| Crystal | Symmetry | Method | Shear modulus (Hill average) [GPa] | Young's modulus (Hill average) [GPa] | Elastic constant C11 [GPa] | Elastic constant C12 [GPa] | Elastic constant C13 [GPa] | Elastic constant C33 [GPa] |
|---|---|---|---|---|---|---|---|---|
| ordered Sr₀.₈Ba₀.₂O | I4/m | MACE-MPA-0 (machine-learned potential) | 50.82 | 126.2 | 153.2 | 48.05 | 44.79 | 151.3 |